Computed values

- interstitial hydrogen close to the interface of a-Al<sub>2</sub>O<sub>3</sub> on 1L MoS<sub>2</sub>, within amorphous Al<sub>2</sub>O<sub>3</sub>, 2.4 Å off interface 1, attached to 1 O in charge state q = +1, to 1 H in charge state q = -1: r2SCAN+rVV10 (remark: one site in one model; shallow levels aren't counted; its depth differs with its charge) equilibrium defect charge for any Fermi-level position within the band gap of monolayer MoS<sub>2</sub> 1 e
- interstitial hydrogen close to the interface of a-HfO<sub>2</sub> on 1L MoS<sub>2</sub>, at a depth of 0.4 Å inside the single-layer MoS<sub>2</sub> measured from interface 2, with 1 O bond(s) in the +1 charge state and 1 Hf bond(s) in the -1 charge state: r2SCAN+rVV10 (remark: one site in one model; shallow levels aren't counted) equilibrium defect charge for any Fermi-level position within the band gap of monolayer MoS<sub>2</sub> 1 e